Calculated properties

According to Stillinger-Weber (force field), CdHg$_{2}$Zn$_{2}$Se$_{5}$ (space group I$\bar{4}$m2, tetragonal) has a lowest zone-center optical phonon frequency (negative if imaginary) of 40.36 cm^-1.

According to PBEsol, FeCo4 (space group P-3m1) has a lowest zone-center optical phonon frequency (negative if imaginary) of 37.12 cm^-1.

According to EAM (force field), Pt$_{7}$Ag$_{5}$ (space group P2/m, monoclinic) has a lowest zone-center optical phonon frequency (negative if imaginary) of 68.60 cm^-1.

According to SevenNet-0 (machine-learned potential), YPd$_{4}$Sb$_{2}$ (space group P4$_{2}$/mnm, tetragonal) has a lowest zone-center optical phonon frequency (negative if imaginary) of 24.54 cm^-1.